DFT results

Si2SeS3 (P2_1, no. 4) was studied in SCAN+rVV10, where its formation energy equals -0.73 eV/atom.
Within r²SCAN, AgCr2BiF8 (I422) is found to have a formation energy of -2.43 eV/atom.
WNbS2Se2 (R3m, no. 160) was studied in MACE-MPA-0 (machine-learned potential) (remark: doubtful: it includes the strain energy of another functional's geometry), where its formation energy equals -0.78 eV/atom.
Within HSE06, Ca2AlN4 (I4/mmm) (remark: doubtful: it includes the strain energy of another functional's geometry) is found to have a formation energy of 0.32 eV/atom.
Within LDA, Mg3Ir2RhSi3 (P-62m, no. 189) is found to have a formation energy of -0.56 eV/atom.
VAg3Au (Cmcm, no. 63) was studied in AM05 (remark: not the ground state; doubtful: it includes the strain energy of another functional's geometry), where its formation energy equals 0.17 eV/atom.
Hf2MoC3 (P-3m1, no. 164) was studied in r²SCAN, where its formation energy equals -0.77 eV/atom.
Within HSE06, Ag2MgSiS3Se (Cm, no. 8) is found to have a formation energy of -0.72 eV/atom.